Calculated properties

At the PBE+U level, rutile-type NiF<sub>2</sub> (biaxially strained by -1.6% in the (001) plane) shows a maximum local spin moment of 1.766 Bohr magnetons. Measurements on unstrained NiF2 (tetragonal, P42/mnm) find an ordered moment of 2 μB (for Ni, 23 K).